According to r²SCAN+U, MnVO(PO4) (P-1, No. 2) has a manganese 3d occupation number per atom of 5.2, a Mn 3d-band center vs. VBM (occupied states) of -3.22 eV, a vanadium 3d occupation number per atom of 3.1, a V 3d-band center vs. VBM (occupied states) of -2.25 eV, a phosphorus 3p occupation number per atom of 1.0 and a P 3p-band center vs. VBM (occupied states) of -7.07 eV.